Formula & Symmetry & Case & Theory & Remark & Result \\
\hline
Al2PAs & R3m & on the lattice of Ga2PAs & PET-OMat-S+D3(BJ) (machine-learned potential) & - & lowest optical phonon at the zone centre (negative if imaginary) 81.65 cm⁻¹ \\
Al3 Mo1 Ti4 & Cm & - & GGA-PBEsol & doubtful: the average over energy may be far from the value at the Fermi level itself, and can even change the other way & density of states within about 0.2 eV of the Fermi level 0.783 states/eV per atom \\
Cu1 Ga2 In1 O4 & P-6m2 & - & GGA-PBE & - & elastic constant C44 36.80 GPa; Poisson's ratio (Hill average) 0.298; longitudinal speed of sound in a polycrystal 5.847 km/s; transverse speed of sound in a polycrystal 3.138 km/s; elastic Debye temperature 452.0 K \\
Cd1 Mg2 O6 Zn3 & Cm & biaxial ε_∥ = +1%, (001) plane & GGA-PBEsol & - & lattice constant a 17.28 Å; lattice constant b 3.305 Å; lattice constant c 5.615 Å; density 5.002 g/cm³; mean distance to the nearest neighbour 1.983 Å; shortest distance from Cd to its first shell of neighbours 2.145 Å \\